Simulation summary

crystal; space group; system; theory; remark; result
VCrBr6; -; sheet, on the lattice of VCrCl6; DFT-PBEsol; -; "mean density of states in a window of roughly ±0.2 eV centred on E_F 0.841 states/eV per atom; spin polarization around the Fermi energy 100 %; maximum local spin moment 2.866 Bohr magnetons"
AuGaPAs; Pmm2; -; DFT-PBE; -; "mean density of states in a window of roughly ±0.2 eV centred on E_F 0.386 states/eV per atom; mean magnitude of the group velocity on the Fermi surface 6.425 10⁵ m/s"
BaPd₂P₂; P4/mmm; -; DFT-PBEsol; -; mean density of states in a window of roughly ±0.2 eV centred on E_F 0.320 states/eV per atom
Sr2TiVO6; P4/mmm; +1.5% shear strain between [100] and [001]; DFT-r2SCAN; -; "mean density of states in a window of roughly ±0.2 eV centred on E_F 0.182 states/eV per atom; spin polarization around the Fermi energy 99.47 %; maximum local spin moment 0.982 Bohr magnetons; elastic strain energy 0.999 meV atom⁻¹; shear stress 1.831 GPa"
ScVMo₂; P2/m; -; WC; -; "mean density of states in a window of roughly ±0.2 eV centred on E_F 1.007 states/eV per atom; mean magnitude of the group velocity on the Fermi surface 3.807 10⁵ m/s"
Pt₂Ge; P6₃/mmc; -; r²SCAN+rVV10; -; mean density of states in a window of roughly ±0.2 eV centred on E_F 0.478 states/eV per atom
MoGeSi; Cmcm; +2.25% [100]/[010] shear strain; DFT-PBEsol; -; "mean density of states in a window of roughly ±0.2 eV centred on E_F 0.126 states/eV per atom; elastic strain energy 3.925 meV atom⁻¹; shear stress 3.963 GPa"
RuNi₃Ge₂Si₂; Pm; -1% (001) biaxial strain; DFT-PBE; -; "mean density of states in a window of roughly ±0.2 eV centred on E_F 0.277 states/eV per atom; elastic strain energy 2.190 meV atom⁻¹; average in-plane normal stress (+ tensile, − compressive) -2.709 GPa"
BVSi₂; R3m; -; WC; -; "mean density of states in a window of roughly ±0.2 eV centred on E_F 0.448 states/eV per atom; mean magnitude of the group velocity on the Fermi surface 4.636 10⁵ m/s"
ordered PtSi₀.₅Ge₀.₅; Pmc2₁; -; DFT-PBE; -; mean density of states in a window of roughly ±0.2 eV centred on E_F 0.246 states/eV per atom
Fe2PBr; R-3m; -; WC; doubtful; "mean density of states in a window of roughly ±0.2 eV centred on E_F 0.529 states/eV per atom; spin polarization around the Fermi energy -65.42 %"
AgAuCuSn; P3m1; -3% (0001) biaxial strain; DFT-r2SCAN; -; "mean density of states in a window of roughly ±0.2 eV centred on E_F 0.395 states/eV per atom; mean magnitude of the group velocity on the Fermi surface 9.412 10⁵ m/s; average in-plane normal stress (+ tensile, − compressive) -2.618 GPa"
Cu6InBi; Pmm2; +1.5% biaxial strain in the (001) plane; DFT (LDA); -; "mean density of states in a window of roughly ±0.2 eV centred on E_F 0.271 states/eV per atom; elastic strain energy 3.168 meV atom⁻¹; average in-plane normal stress (+ tensile, − compressive) 2.314 GPa"
Ru4GeSn; P-6m2; -; DFT-PBEsol; -; "mean density of states in a window of roughly ±0.2 eV centred on E_F 1.432 states/eV per atom; spin polarization around the Fermi energy -27.98 %; maximum local spin moment 0.492 Bohr magnetons"
fcc Au; -; -; WC; -; "mean density of states in a window of roughly ±0.2 eV centred on E_F 0.296 states/eV per atom; mean magnitude of the group velocity on the Fermi surface 13.08 10⁵ m/s"
Mn₃Co₃Sn₂; P4mm; uniaxial [100] strain of +2.25%, laterally clamped; DFT-PBEsol; not the ground state; "mean density of states in a window of roughly ±0.2 eV centred on E_F 1.149 states/eV per atom; spin polarization around the Fermi energy -34.82 %; maximum local spin moment 2.764 Bohr magnetons; elastic strain energy 4.248 meV atom⁻¹; uniaxial stress (tension positive) 4.567 GPa"